Computed values

r²SCAN ΔSCF on r²SCAN+rVV10 geometries predicts that a surface O atom (bonded to Si, and to C of the adsorbate; 2.3 Å below the adsorbate-free surface's top heavy atom) beside reacted C2H2 (inserted into a surface Si-O bond) on amorphous SiO2 surface at a coverage of 4.1 OH per nm² (coverage = 0.69/nm2) (remark: its lab check passed, but had no case like this; one small patch, and a learned potential made the glass; the surface is metastable, as it has a lower form; other products may be lower) has an O 1s binding energy (referenced to the vacuum level of the adsorbate-free surface, calibrated to one measured line) of 538.69 eV, an O 1s CLS relative to the substrate component of 0.49 eV, an O 1s BE shift from the substrate line (initial-state part only) of 0.67 eV and a final-state component of the O 1s CLS (referenced to the substrate line) of -0.18 eV. HSE06 ΔSCF on r²SCAN+rVV10 geometries predicts that a surface O atom (bonded to H and 2 Hf; 0.3 Å below the adsorbate-free surface's top heavy atom) beside the adsorbed product of the step O-H* + Ru(EtCp)2 → O-Ru(EtCp)* + EtCpH on (-111)-oriented monoclinic HfO2 after surface hydroxylation (2.3 × 10¹⁴ terminal and 2.3 × 10¹⁴ bridging OH groups/cm²) (coverage = 0.76/nm2) (remark: its lab check passed, but had no case like this; the product may have lower forms) has an O 1s binding energy (referenced to the vacuum level of the adsorbate-free surface, calibrated to one measured line) of 536.30 eV and an O 1s CLS relative to the substrate component of 1.11 eV. PBEsol ΔSCF on r²SCAN+rVV10 geometries gives a surface O atom (bonded to 3 Al, and to Hf of the adsorbate; level with the adsorbate-free surface's top heavy atom; one of 3 alike) beside reacted HfI4 (split into HfI3 (on Al and O) and I (on Al)) on clean α-Al2O3(0001) (coverage = 0.73/nm2) (remark: its lab check passed, but had no case like this; other products may be lower) an O 1s binding energy (referenced to the vacuum level of the adsorbate-free surface, calibrated to one measured line) of 536.79 eV and an O 1s CLS relative to the substrate component of 1.33 eV.